trigonal Ga2Al2P3As (space group P3m1, no. 156) by PBEsol → calculated band gap 1.28 eV
Ti8FeCo3In4 (space group P1) by HSE03 → calculated band gap 0.00 eV
trigonal Pb2GeBr6 (space group P-31m, no. 162) by evGW0@r2SCAN → calculated band gap 3.40 eV
Mg3Zn2In, thin film exposing the (110) face, about 9 Å thick (on the ordered crystal's own axes) by HSE06 → calculated band gap 0.00 eV
orthorhombic LiY (space group Cmmm, no. 65) by r2SCAN-L → calculated band gap 0.00 eV
orthorhombic K2TeIBr3 (space group Fmm2, no. 42) by r2SCAN → calculated band gap 1.77 eV
trigonal Cs2ThI6 (space group P-3m1, no. 164) by HISS+SOC → calculated band gap 4.15 eV
rhombohedral Y3C2(11-20) surface (space group R-3m, no. 166), 3.6 Å film by PBEsol → calculated band gap 0.00 eV
HfZrS6, two-dimensional (2D) nanosheet by r2SCAN → calculated band gap 1.48 eV
tetragonal CsNaSb(100) surface (space group I4/mmm, no. 139), 10.9 Å film by optPBE-vdW → calculated band gap 0.00 eV
tetragonal VAu8(110) surface (space group I4/mmm, no. 139), 6.2 Å film by PBEsol+DMFT (remark: not the ground state) → calculated band gap 0.00 eV
ZrCuGe (space group Pnma), (001) surface, 7.3 Å film by HSE06 → calculated band gap 0.00 eV
RhPdAs, thin film exposing the (10-10) face, about 11 Å thick (on the ordered crystal's own axes), with Cu for the outermost Pd by PBEsol+DMFT → calculated band gap 0.00 eV
Au2InSn, (100) film, about 8 Å thick ({11-20} on the underlying hexagonal axes), with Ag for the outermost In by HSE06 → calculated band gap 0.00 eV
Ca2LaAg2Ge2, thin film exposing the (11-20) face, about 11 Å thick (on the ordered crystal's own axes), with Li for the outermost Ag by HSEsol → calculated band gap 0.00 eV
In2PSb (space group C2), (100) surface, 10.9 Å film by HSE06 → calculated band gap 1.28 eV
tetragonal Y5GaAl4(110) surface (space group P4/mmm, no. 123), 7.5 Å film by HSE06 → calculated band gap 0.00 eV
trigonal MgCdZnSe3(11-20) surface (space group P3m1, no. 156), 4.2 Å film by HISS → calculated band gap 3.71 eV
cubic ZrAuZn2 (space group Fm-3m, no. 225) by TM → calculated band gap 0.00 eV
LaYRuCu, (110) film, about 7 Å thick, with Ag for the outermost Cu by PBEsol → calculated band gap 0.00 eV
trigonal Hf2TiSiC4 (space group P3m1, no. 156) by HISS → calculated band gap 1.96 eV
PtOF2 (space group Pca21), sheet, 2 layers by LDA → calculated band gap 0.56 eV
monoclinic Au4Ag(110) surface (space group C2/m, no. 12), 6.9 Å film by HSE06 → calculated band gap 0.00 eV
tetragonal TiNb3C2N2(100) surface (space group I4/mmm, no. 139), 6.6 Å film by HSE06 → calculated band gap 0.00 eV
orthorhombic Ti5WRu6(001) surface (space group Immm, no. 71), 19.4 Å film by HSE06 → calculated band gap 0.00 eV
CoPt3 (space group Pm-3m), (111) surface, 11.1 Å film by SCAN+rVV10 → calculated band gap 0.00 eV
KNaMoO2F4 (space group P4/nmm) by HSE06 → calculated band gap 3.43 eV
rhombohedral CaLa2P (space group R-3m, no. 166) by r2SCAN+SOC → calculated band gap 0.00 eV
monoclinic Y3Ga2SnGe (space group Cm, no. 8) by HSEsol → calculated band gap 0.00 eV
In5P4As (space group I-4), (100) surface, 9.3 Å film by AM05 → calculated band gap 0.97 eV
tetragonal RhAl2Cu2 (space group P4/m, no. 83) by HSE06 → calculated band gap 0.00 eV
trigonal TaWMo2C4 (space group P3m1, no. 156) by HSE06 → calculated band gap 0.00 eV